{"compound": "Zr3BBi", "space_group": "Cmcm", "method": "DFT (r2SCAN)", "450 nm reflectance [%]": 45, "550 nm reflectance [%]": 46, "633 nm reflectance [%]": 49, "650 nm reflectance [%]": 48}
{"compound": "Tl2Ag2HgF6", "space_group": "C2/m", "method": "DFT (r2SCAN)", "energy above the ground-state hull [meV per atom]": 56, "cohesion energy [eV per atom]": 2.95, "ρ_calc [g/cm^3]": 8.10, "formation enthalpy with spin-orbit coupling [eV per atom]": -1.489}
{"compound": "Rb2Ni3S4", "space_group": "Fmmm", "method": "DFT (r2SCAN)", "pressure derivative of the band gap [meV/GPa]": -3.7, "calculated bandgap volume deformation potential αV [eV]": 0.09, "calculated change in the smallest direct energy gap per unit volumetric strain [eV]": -0.32, "bulk modulus [GPa]": 24.0}
{"compound": "Ca2Zn2Ge", "space_group": "C2/m", "method": "DFT (r2SCAN)", "3d-projected local density of states at the Fermi level per eV per calcium atom": 0.32, "3d-projected local density of states at the Fermi level per eV per zinc atom": 0.005, "4s-projected local density of states at the Fermi level per eV per germanium atom": 0.011, "4p-projected local density of states at the Fermi level per eV per germanium atom": 0.21}
{"compound": "TaRuIrZn", "space_group": "F-43m", "method": "DFT (r2SCAN)", "shear modulus [GPa]": 127, "modulus of elasticity [GPa]": 328, "lateral contraction ratio ν": 0.29, "ρ_calc [g/cm^3]": 15.3, "bulk modulus [GPa]": 266, "elastic anisotropy index Aᵁ": 0.19}
{"compound": "VPoS2", "space_group": "C2/m", "method": "r2SCAN+rVV10", "saturation magnetic polarisation Js [T]": 0.14, "spin polarisation at the Fermi level [%]": 51}
{"compound": "Rb2NaHgCl5", "space_group": "Cmc21", "method": "r2SCAN+rVV10", "Vzz at the Na nucleus [×10²¹ V/m²]": 1.25, "asymmetry parameter of the electric field gradient at Na": 0.83, "magnitude of e²qQ/h at the Na site [MHz]": 3.15, "highest zero-field quadrupole resonance frequency of the Na nuclei [MHz]": 1.75}
{"compound": "TeAt3", "space_group": "C2/m", "method": "r2SCAN + spin-orbit coupling", "valence-band spin splitting [meV]": 0.00, "valence-band spin-splitting constant [eV Å]": 0.00, "conduction-band spin splitting [meV]": 0.00, "conduction-band spin-splitting constant α [eV Å]": 0.00}
{"compound": "La3Au4Al4", "space_group": "Immm", "method": "DFT (r2SCAN)", "5d-projected local density of states at the Fermi level per eV per lanthanum atom": 0.99, "4f-projected local density of states at the Fermi level per eV per lanthanum atom": 0.11, "5d-projected local density of states at the Fermi level per eV per gold atom": 0.096, "3p-projected local density of states at the Fermi level per eV per aluminum atom": 0.61}
{"compound": "strontium metaphosphate (SrP2O6)", "space_group": "P21", "method": "DFT (r2SCAN)", "mh* (7° from a*) [mₑ]": 41, "effective hole mass along a direction tilted 7° from the c axis [mₑ]": 46}
{"compound": "LiMgAsO4", "space_group": "Cmcm", "method": "hybrid DFT (HSE06)", "calculated smallest direct band-gap energy Eg,dir [eV]": 5.50, "calculated band gap with SOC [eV]": 5.45}
{"compound": "Mn4Rh3Pt", "space_group": "R-3m", "method": "DFT (r2SCAN)", "E_f [eV per atom]": -0.52}
{"compound": "TiVRh6", "space_group": "P4/mmm", "method": "DFT (r2SCAN)", "volume-normalised absorption cross-section of a small spherical particle in water over 400–700 nm [μm²/μm³]": 6.0, "volume-normalised absorption cross-section of a small spherical particle in water over 700–1350 nm [μm²/μm³]": 2.1}
{"compound": "TlGaSiO4", "space_group": "P31c", "method": "DFT (r2SCAN)", "mean Tl Bader volume [Å³]": 28.8, "mean Ga Bader volume [Å³]": 8.6, "mean Si Bader volume [Å³]": 2.8, "mean O Bader volume [Å³]": 16.5}
{"compound": "Li3NpTi2Se6", "space_group": "C2/m", "method": "hybrid DFT (HSE06)", "calculated band gap Eg [eV]": 0.78}
{"compound": "LaAg2Zn", "space_group": "Fm-3m", "method": "DFT (r2SCAN)", "reflectance trough wavelength [nm]": 440, "dip reflectance [%]": 35}